DFT results

At the DFT-HSE06 level, the neutral point defect Ir_Ti in Ti2Ir6B in P4/mmm (36-atom cell) shows a density of states within about 0.4 eV of the Fermi energy of 0.430 states/eV per atom.
At the DFT-HSE06 level, TaSn2 in Fddd (remark: doubtful: it includes the strain energy of another functional's geometry) shows a heat of formation of -0.06 eV/atom.
At the DFT-r2SCAN level, the TiMoSi (10-10) surface in P-62m (11.9 Å film) shows a work function φ of 4.25 eV.
At the r2SCAN+rVV10 level, the point defect Fe_Al in Nb2WAlC2 in P6_3mc (1 in 8) (remark: doubtful) shows an energy of substitution of 0.95 eV.
At the DFT-HSE06 level, the neutral point defect V_La (site 2 of 2) in La3FeAl2O9 in P-3m1 (45-atom cell, from the pure elements) (remark: doubtful: it includes the strain energy of another functional's geometry) shows a formation energy E_f of 12.61 eV.
According to DFT (LDA), Sc2Sb in P4/nmm (remark: doubtful: it includes the strain energy of another functional's geometry) has a heat of formation of -0.84 eV/atom.
At the DFT-PBEsol level, the (100) surface of SrMoNiP2 in I-4m2 (5.8 Å film) shows an average distance from each atom to its closest neighbor of 2.450 Å, a vertical distance between the film's topmost and bottommost nuclei of 4.471 Å and a minimum nearest-neighbour distance of 2.195 Å.
According to rVV10, a freestanding sheet of NiCl2 (nickel chloride) in P6_3mc (1 layer) has an electron affinity χ of 5.60 eV.
At the DFT-HSE06 level, the ordered Zr0.5Ti0.5Si2 (100) surface in Pmma (5.4 Å film) (remark: doubtful) shows a density of states within about 0.2 eV of the Fermi energy of 0.397 states/eV per atom.
According to rev-vdW-DF2, the LaPt (110) surface in Fm-3m (16.8 Å film) has a density of states within about 0.2 eV of the Fermi energy of 0.596 states/eV per atom.
According to DFT-r2SCAN, SrRu2Ge2 in I4/mmm has an average volume per atom of 19.3 Å³ per atom.
At the GAM level, the Ta4TiC5 (001) surface in Immm (7.8 Å film) shows a work function φ of 3.93 eV.
At the DFT-PBEsol level, the point defect Sn_Mg in antifluorite dimagnesium carbide (1 in 32) (remark: doubtful: the moment doesn't fit the electron count, so bands are partly filled on this k-mesh) shows a total spin magnetic moment of the cell of 0.963 μ_B and a maximum spin magnetic moment on a single atom of 0.009 μ_B.
At the DFT-r2SCAN level, the rock salt yttrium antimonide (001) surface in Fm-3m (9.2 Å film) shows an average distance from each atom to its closest neighbor of 3.054 Å, a vertical distance between the film's topmost and bottommost nuclei of 6.383 Å and a minimum nearest-neighbour distance of 2.998 Å.
At the DFT (LDA) level, the GaBNP (11-20) surface in P3m1 (4.8 Å film) shows a theoretical direct gap Eg,dir of 1.292 eV.
At the DFT-r2SCAN level, the neutral point defect V_Cs (site 3 of 3) in ordered Cs1.5Rb0.5S in P-4m2 (24-atom cell, from the pure elements) shows a formation energy E_f of 2.89 eV.
At the HSEsol+SOC level, Cu2HgSiS4 in I-42m shows a theoretical direct gap Eg,dir of 1.561 eV.
According to DFT-r2SCAN, the (010) surface of Ga3Al2P4Sb in Imm2 (7.9 Å film) has an electron affinity χ of 4.14 eV.
According to DFT-r2SCAN, ordered Si0.5Ge0.5 in R3m has a lattice constant a of 3.925 Å and a cell length c of 76.86 Å.
According to DFT-HSE06, the Ti5AlPb2 (101) surface in I4/mcm (6.9 Å film) has a density of states within about 0.2 eV of the Fermi energy of 0.542 states/eV per atom.
At the rev-vdW-DF2 level, a freestanding sheet of Ta2Mo3S5Se5 in Cm (2 layers) shows a theoretical bandgap energy of 0.00 eV.
According to DFT-r2SCAN, the point defect P_Ge in Sc2GeTe in P6_3/mmc (1 in 8) has a density of states within about 0.4 eV of the Fermi energy of 0.259 states/eV per atom.
According to r2SCAN+rVV10, Ti substituting for Hf in Hf2NbPd9 in P4/mmm (1 in 4) has an energy of substitution of 0.66 eV.
According to SG4, Zr3TaN4 in R-3m has a density of states within about 0.4 eV of the Fermi energy of 0.351 states/eV per atom.